First-principles data

- Ga6Se3Te2S, sheet: PBE+D4 (remark: doubtful: it includes the strain energy of another functional's geometry) energy of mixing from Ga2SeS and Ga2SeTe as such sheets -10.28 meV/atom